We ran r2SCAN+U on Ce(HCO2)3 (R3m) and found that its other spins edge below the valence band top is 2.12 eV and its other spins edge above the conduction band bottom is 0.63 eV.